formula, space group, system, method, result
cubic NbRh3, #221, -, r2SCAN, N(E) within ~0.2 eV of E_F 0.517 states/eV per atom; mean Fermi velocity ⟨v_F⟩ 5.657 10⁵ m/s
hexagonal RuVN2, #187, -, PBEsol, "N(E) within ~0.2 eV of E_F 0.709 states/eV per atom; mean Fermi velocity ⟨v_F⟩ 3.290 10⁵ m/s; ħω_p (directional average) 5.114 eV; bare in-plane plasma frequency ω_p,ab 4.947 eV; ω_p ∥ c 5.433 eV; orientation-averaged ρλ product 7.167 10⁻¹⁶ Ω m²"
trigonal WMoC, #156, on the lattice of HfMoC, r2SCAN, "N(E) within ~0.2 eV of E_F 0.596 states/eV per atom; mean Fermi velocity ⟨v_F⟩ 5.618 10⁵ m/s; ħω_p (directional average) 6.165 eV; bare in-plane plasma frequency ω_p,ab 5.759 eV; ω_p ∥ c 6.904 eV; orientation-averaged ρλ product 8.184 10⁻¹⁶ Ω m²"
fcc calcium, #225, -, LDA, N(E) within ~0.2 eV of E_F 1.204 states/eV per atom; mean Fermi velocity ⟨v_F⟩ 3.366 10⁵ m/s; ħω_p (directional average) 3.603 eV; orientation-averaged ρλ product 12.13 10⁻¹⁶ Ω m²
fluorite-type platinum dialuminide, #225, +2.4% biaxial strain in the (110) plane, PBEsol, N(E) within ~0.2 eV of E_F 0.398 states/eV per atom; mean Fermi velocity ⟨v_F⟩ 9.709 10⁵ m/s; ħω_p (directional average) 7.895 eV; orientation-averaged ρλ product 8.256 10⁻¹⁶ Ω m²; strain-induced change in total energy 9.186 meV/atom; ⟨σ_∥⟩ (tension positive) 3.069 GPa
NbWMo, I4mm, -, PBEsol, "N(E) within ~0.2 eV of E_F 0.424 states/eV per atom; mean Fermi velocity ⟨v_F⟩ 8.055 10⁵ m/s; ħω_p (directional average) 7.249 eV; bare in-plane plasma frequency ω_p,ab 7.485 eV; ω_p ∥ c 6.754 eV; orientation-averaged ρλ product 8.707 10⁻¹⁶ Ω m²"
tetragonal ordered Hf0.5Zr0.5NbN2, #119, -, r2SCAN, N(E) within ~0.2 eV of E_F 0.428 states/eV per atom
hexagonal LiGaAl, #194, -, r2SCAN, N(E) within ~0.2 eV of E_F 0.220 states/eV per atom